At the HSE06 level, Ca2ThPuN4 (P2/m) shows a theoretical band gap of 1.72 eV.
According to HSE06, monoclinic C14H8MnN8 (No. 15) has a theoretical band gap of 3.18 eV.
According to HSE06, MoCr2Ga (P42/mmc) has a theoretical band gap of 0.00 eV.
According to HSE06, rhombohedral SrHfS3 (No. 148) has a theoretical band gap of 3.37 eV.
According to HSE06, tetragonal Ag2Cu2TiS4 (No. 121) has a theoretical band gap of 2.49 eV.
According to HSE06, triclinic TlCrSn2Cl8 (No. 2) has a theoretical band gap of 2.85 eV.
According to r2SCAN, orthorhombic SrPdGa (No. 62) has a theoretical band gap of 0.00 eV.
According to HSE06, trigonal Mg2AtBr3 (No. 164) has a theoretical band gap of 4.55 eV.
According to HSE06, Sr3Sn2O7 (I4/mmm) has a theoretical band gap of 3.90 eV.
According to HSE06, trigonal Ba2Mg12Sn7 (No. 147) has a theoretical band gap of 0.13 eV.
According to HSE06, orthorhombic LiHf(CO3)(PO4) (No. 31) has a theoretical band gap of 7.04 eV.
At the HSE06 level, monoclinic Ba4TeSeAt2 (No. 10) shows a theoretical band gap of 0.00 eV.
According to HSE06, Cu2MgTiS4 (I-42m) has a theoretical band gap of 1.95 eV.
According to HSE06, Y2NS (R3m) has a theoretical band gap of 0.00 eV.
At the HSE06 level, Pr2(C2O4)(HPO3)2·4H2O (P-1) (remark: 4f levels left out) shows a theoretical band gap of 5.61 eV.
At the HSE06 level, orthorhombic CsNaHfO3 (No. 63) shows a theoretical band gap of 5.41 eV.
At the HSE06 level, triclinic AgBr7 (No. 2) shows a theoretical band gap of 2.07 eV.
At the HSE06 level, tetragonal La2RuAuN (No. 123) shows a theoretical band gap of 0.00 eV.
According to r2SCAN, orthorhombic YSc2Au (No. 63) has a theoretical band gap of 0.00 eV.
According to HSE06, monoclinic K3Ce2ZrSe6 (No. 12) has a theoretical band gap of 0.61 eV.
According to HSE06, orthorhombic Fr2CrSe2 (No. 72) has a theoretical band gap of 2.17 eV.
According to HSE06, Ho(SO4)F (Pnma) (remark: 4f levels left out) has a theoretical band gap of 8.24 eV.
At the r²SCAN+rVV10 level, C8H20N2O4 (P-1) shows a theoretical band gap of 4.17 eV.
At the HSE06 level, AuV2O6 (C2/c) shows a theoretical band gap of 1.40 eV.